Compound; Symmetry; System; Theory; Result
Pb3MgSe4; R-3m, No. 166; neutral vacancy on the Pb sublattice (VPb) (site 2 of 2), 32-atom supercell, elemental reference states; r2SCAN meta-GGA; formation enthalpy 2.34 eV
CdY4As4S; R3m, No. 160; (11-20) face, slab thickness = 6.8 Å; DFT (PBE); "mean nearest-neighbour distance 2.684 Å; vertical distance between the film's topmost and bottommost nuclei 4.841 Å; shortest interatomic distance d_min 2.541 Å"